Calculated properties

Formula  Space group  System  Functional  Remark  Energy of substitution [eV]
rock-salt PbSe  Fm-3m  Ru substituting for Pb, 1 in 16  PBEsol  -  2.9
stannite Cu$_2$ZnSnS$_4$  -  Cu-site Mn, 1 out of 8  PBEsol  -  0.4
tetragonal Cd$_5$OS$_4$  I-4m2  S-site Te (site 2 of 2), 1 out of 12  r²SCAN+D3(BJ)  doubtful: it includes the strain energy of another functional's geometry  1.0
trigonal HfSnS$_2$Se$_2$  P-3m1  Sn-site Sb, 1 out of 4  HSE06+D3(BJ)  doubtful: it includes the strain energy of another functional's geometry  1.4
Ga2Al4As5Sb  R3  Si substituting for Ga (next to 4 As), 1 in 8  PBEsol  doubtful  1.4
orthorhombic AgCu$_2$PS$_4$  Pmn2$_1$  S-site Br (site 1 of 3), 1 out of 16  PBEsol  -  0.9
cubic SrFeO$_3$  -  Sr-site K, 1 out of 8  PBEsol  -  4.1
tetragonal TaNbRu$_5$Co  P4/mmm  Co-site Fe, 1 out of 4  BEEF-vdW  doubtful: it includes the strain energy of another functional's geometry  0.1
hexagonal Sr$_4$OCl$_6$  P6$_3$mc  Sr-site Pb (10-fold site), 1 out of 16  PBEsol  -  3.9
GeSiO4  Pmmm  F substituting for O (next to 3 Ge), 1 in 32  r²SCAN+rVV10  doubtful: it includes the strain energy of another functional's geometry  2.9
Mn2FeNi  I-4m2  W substituting for Mn (site 1 of 2), 1 in 16  r2SCAN  -  0.1
rhombohedral Li$_2$PbGeCl$_6$  R3  Ge-site Ga, 1 out of 4  PBEsol  -  0.4
ScGeSb3Te7  P3m1  Br substituting for Te (site 6 of 7), 1 in 28  PET-MAD-S 1.6 (machine-learned potential)  doubtful: it includes the strain energy of another functional's geometry  -0.5
Ca4BiTe2Br  I4/mmm  P substituting for Bi, 1 in 5  HSE06  -  -0.8
cubic CaF$_2$  Fm-3m  Ca-site Te, 1 out of 8  PBEsol  -  9.7
rhombohedral Y$_8$GaSe$_4$S$_3$  R-3m  Se-site I (site 2 of 2), 1 out of 8  MS0  doubtful: it includes the strain energy of another functional's geometry  2.4